rubidium tantalate [R-3, No. 148] was studied in DFT-PBEsol, where its bulk modulus equals 74 GPa.

Within DFT-PBEsol, ordered Mg0.25Cd0.5Zn0.25Se [Pm, No. 6] is found to have a bulk modulus of 53 GPa.

Within DFT-PBEsol, AgAuNi2 [Fm-3m, No. 225] is found to have a bulk modulus of 177 GPa.

ZnCu2SiS2Se2 [Fmm2, No. 42] was studied in DFT (LDA), where its bulk modulus equals 89 GPa.